DFT results

According to SG4, Ni5Al3 (Cmmm) has a density of states within about 0.4 eV of the Fermi level of 0.458 states/eV per atom.

According to r2SCAN+D3(BJ), Bi2In2Ga2Se9 (C2/m) has a hole mass (harmonic mean over directions) of 0.489 m_e.

At the MS1 level, Cd substituting for Cu in B2 PdCu (Pm-3m) (1 in 16) (remark: doubtful: it includes the strain energy of another functional's geometry) shows a substitution energy of -0.44 eV.

According to PET-OMat-S (machine-learned potential), BaCaZnIn (F-43m) has a volume of 32.4 Å³ per atom.

Experiment gives bulk CdO (phase not stated) an optical gap of 2.1 eV (table mostly from optical gaps). At the hybrid DFT (HSE06) level, the (0001) surface of CdO (P63/mmc) (11.8 Å film) shows a calculated band gap of 1.52 eV.

At the DFT (r2SCAN) level, K substituting for Cs in Cs2MoF6 (P-3m1) (1 in 6) shows a net spin moment of the cell of 6 μB and a largest spin moment on one atom of 1.250 μB.

At the MS-B86bl level, the neutral As_Al defect in In3AlAs2Sb2 (Fmm2) (32-atom cell, μ_i = μ_i(pure element)) (remark: doubtful: it includes the strain energy of another functional's geometry) shows a formation energy of 1.79 eV.

At the DFT (LDA) level, a (110) film of PdNi2Zn3 (about 8 Å thick, with Cu for the outermost Ni) (remark: doubtful) shows a density of states within about 0.2 eV of the Fermi level of 0.405 states/eV per atom.

At the PET-OMAD-S+D3(BJ) (machine-learned potential) level, In2CS (P-4m2) shows a shear modulus (Hill average) of 33.89 GPa, a Young's modulus (Hill average) of 89.86 GPa, an elastic constant C11 of 161.6 GPa, an elastic constant C12 of 29.57 GPa, an elastic constant C13 of 65.52 GPa and an elastic constant C33 of 129.7 GPa.

At the PET-MAD-S 1.6+D3(BJ) (machine-learned potential) level, CsNaMg2Bi2 (P4mm) shows a volume of 34.7 Å³ per atom.

According to DFT (r2SCAN), the Fe_Cr defect (site 2 of 2) in RbCrCl3 (C2/c) (1-in-8 replacement) (remark: not the ground state) has a net spin moment of the cell of 32 μB and a largest spin moment on one atom of 3.606 μB.

At the DFT-PBEsol level, the (110) surface of Pb2CdSeTe2 (C2/m) (12.5 Å film) shows a surface energy of 0.25 J/m².

According to WC, the (110) surface of WSnS3Te (Imm2) (10.5 Å film) has a density of states within about 0.2 eV of the Fermi level of 0.232 states/eV per atom.

According to DFT-PBEsol, a (100)-oriented surface of Mg2CdZnSe4 (I-42m) (d_slab = 14.8 Å) has a surface energy of 1.06 J/m².

According to PBEsol+DMFT, a (110)-oriented surface of TiNbMoZn (P4mm) (d_slab = 4.6 Å) has a calculated band gap of 0.00 eV.

According to OFR2, the Si_C defect (site 2 of 2) in HfNb2Ti3C6 (C2/m) (1-in-18 replacement) has a density of states within about 0.4 eV of the Fermi level of 0.291 states/eV per atom.